Simulation summary

1. MgGeO3 (Pbca), -0.75% biaxial strain in the (001) plane: rigid-ion Morse (force field) lowest zone-centre optic mode frequency (negative when imaginary) 47.13 cm^-1
2. Mn5HgSe3Te3 (P3m1): SevenNet-l3i5 (machine-learned potential) lowest zone-centre optic mode frequency (negative when imaginary) 17.04 cm^-1
3. Tl4F3Br (Pmmm): vdW-DF-cx lowest zone-centre optic mode frequency (negative when imaginary) -103.5 cm^-1
4. LuIrAl (P-62m): DFT-HSE06 lowest zone-centre optic mode frequency (negative when imaginary) 73.71 cm^-1